[r2SCAN] Co₄IrZr (F-43m), rhodium substitutional on cobalt (RhCo), 1-in-16 replacement: electronic density of states near the Fermi level (within about 0.4 eV) = 0.984 states/eV per atom, degree of spin polarisation around EF = -57.10 %, net magnetic moment of the simulation cell (spin only) = 27.3 Bohr magnetons, highest spin magnetic moment among all atomic sites = 1.802 Bohr magnetons
[HISS] HgSe₂Zn (Cm), (010)-oriented surface, thickness t = 6.2 Å: IP = 6.31 eV
[r2SCAN] Ba2Au3Sn4As (P-4m2), neutral Ba vacancy, 30-atom cell: electronic density of states near the Fermi level (within about 0.4 eV) = 0.423 states/eV per atom
[HSEsol] GaMgPd₂Sr (I-4m2): electronic density of states near the Fermi level (within about 0.4 eV) = 0.388 states/eV per atom